First-principles data

Crystal, Symmetry, Theory, Shortest phase-matching SHG output wavelength [nm], Optical anisotropy Δn (1064 nm)
Na2MgSiO4, Pc, "crystal optics for second-harmonic generation (r2SCAN's bands, shifted to HSE06's gap)", 674, 0.010
Rb2KZrOF5, I4mm, "crystal optics for second-harmonic generation (r2SCAN's bands, shifted to HSE06's gap)", 338, 0.040
Cs2K2TiO4, I-42m, "crystal optics for second-harmonic generation (r2SCAN+rVV10's bands, shifted to HSE06's gap)", 352, 0.057